r²SCAN+rVV10 run on KAgPaSe4 (P21/m) finished: electronic DOS at the Fermi energy = 0.12 per eV per atom
r²SCAN+U run on MgMo2O10P2 (P-1, triclinic) finished: K/G = 1.57, longitudinal sound velocity v_L = 7.06 km s⁻¹, v_t = 4.15 km s⁻¹, Debye sound velocity v_D = 4.60 km s⁻¹, Debye temperature θ_D = 598 K, κ_L,min = 1.6 W m-1 K-1
r²SCAN+U run on GaNiFrF6 (Imma, orthorhombic) finished: formation energy = -2.81 eV per atom
r2SCAN run on InPd3Sb2 (Cmcm, orthorhombic) finished: bulk modulus = 115 GPa
r²SCAN + SOC run on C30H38N4O6S2 (P-1) finished: SOC-induced valence-band spin splitting = 0.00 meV, valence-band spin-splitting strength α_v = 0.00 eV Å, magnitude of the conduction-band spin splitting = 0.00 meV, coefficient α of the linear-in-k spin splitting in the conduction band = 0.00 eV Å
r2SCAN run on TlAgBe2Cl6 (C2/c) finished: band center ε_3p − E_VBM of occupied Cl states = -2.62 eV
r2SCAN run on MoPd2Au (R-3m) finished: hyperbolic spectral bandwidth Δ(ħω) = 0.00 eV, average interband dielectric loss factor ε″ over the 800–2500 nm band = 46
r2SCAN run on Hf2GeAs (R-3m) finished: d_NN(Hf–Ge) = 2.69 Å, d_NN(Hf–As) = 2.72 Å
r2SCAN run on Al5PtIrLa (Imm2, orthorhombic) finished: elastic constant C11 = 185 GPa, elastic constant C12 = 74.1 GPa, elastic constant C13 = 47.8 GPa, elastic constant C22 = 193 GPa, elastic constant C23 = 79.7 GPa, elastic constant C33 = 160 GPa
r2SCAN run on Co2Sc7S2 (Imm2, orthorhombic) finished: average Bader volume of Sc = 13.1 Å3, average Bader volume of Co = 30.0 Å3, average Bader volume of S = 25.3 Å3
r2SCAN run on CaMgAg2Au4 (R-3m) (remark: elastically unstable) finished: crystal density = 11.7 g/cm3
r2SCAN run on SnGaPd (F-43m, cubic), 119Sn Mössbauer spectroscopy finished: Sn isomer shift δ (vs. CaSnO3 or SnO2) = 1.97 mm/s, quadrupole splitting ΔE_Q of Sn = 0.00 mm/s
r²SCAN+rVV10 run on Sr2Sb2Se5 (Ima2, orthorhombic) finished: atomic volume = 31.1 Å^3/atom
r2SCAN run on Pt4Ca2GeAs3 (P-4m2, tetragonal) finished: crystal density = 10.1 g/cm3
r2SCAN run on Rh2MgGe (Fm-3m, cubic) finished: bulk modulus = 183 GPa
r2SCAN run on Sn2Ag5Sr (Immm, orthorhombic) finished: d_NN(Ag–Sn) = 2.73 Å, d_NN(Sr–Sn) = 3.43 Å